At the BEEF-vdW level, TiMo4Al (space group C2/m) (+1.5% axial strain along [001] at fixed cross-section) shows a theoretical band gap of 0.00 eV. At the HSE06 hybrid DFT level, In2Al5P3As4 (space group R3m) (at 1 GPa) shows a theoretical smallest direct gap of 1.898 eV.